First-principles data

With r2SCAN+rVV10 with HSE06 band edges, we obtain for a rutile ruthenium dioxide (100)/hexagonal scandium oxysulfide (0001) stack (remark: this method failed a lab check: a barrier's change between two metals on one substrate) an Ec − EF at the interface of 2.24 eV and an EF − Ev at the interface of 1.00 eV.
With r2SCAN meta-GGA, we obtain for rhombohedral gallium sesquioxide in No. 167 (remark: a coarse k-mesh leaves it low) a high-frequency dielectric constant of 4.0. In the lab, it shows an electronic permittivity of 3.69 (α, corundum).